Computed values

| crystal | symmetry | system | theory | result |
|---|---|---|---|---|
| RbNaBe<sub>2</sub>P<sub>2</sub> | #99 | - | MS1 | volume 20.1 Å³/atom |
| InRh<sub>2</sub>Si | #123 | - | r²SCAN | density of states within about 0.2 eV of the Fermi level 0.286 states/eV per atom; mean Fermi velocity 6.136 10⁵ m/s; Drude plasma energy (mean over directions) 5.269 eV; Drude plasma energy (in the basal plane) 4.853 eV; Drude plasma energy (along c) 6.014 eV; resistivity times mean free path, ρλ (mean over directions) 15.00 10⁻¹⁶ Ω m² |
| Pd<sub>5</sub>Sn | #12 | biaxial ε<sub>∥</sub> = +1.5%, (010) plane | r²SCAN | density of states within about 0.2 eV of the Fermi level 0.638 states/eV per atom; energy relative to the unstrained cell 3.260 meV/atom; mean in-plane stress, positive in tension 1.989 GPa |
| NaAlP<sub>2</sub>Se<sub>4</sub>S<sub>2</sub> | #1 | - | r2SCAN+D3(BJ)-ATM | hole mass (harmonic mean over directions) 1.072 m_e; energy of mixing from NaAlP2Se6 and NaAlP2S6 in the C2 structure 5.841 meV/atom |
| Li<sub>5</sub>CuO<sub>2</sub>Te | #123 | - | GGA-PBEsol | computed smallest direct gap 1.538 eV |
| rutile SnO2 | P42/mnm | +0.75% biaxial strain in the (100) plane | OFR2 | energy relative to the unstrained cell 1.098 meV/atom; mean in-plane stress, positive in tension 1.898 GPa |
| CaAg2GeS4 | I222 | -0.75% uniaxial strain along [100] | r2SCAN+D3(BJ) | volume 21.3 Å³/atom |
| Li<sub>2</sub>Al<sub>2</sub>SiGe | #115 | - | PET-OMAD-S (machine-learned potential) | transverse speed of sound in a polycrystal 4.205 km/s; elastic Debye temperature 533.5 K |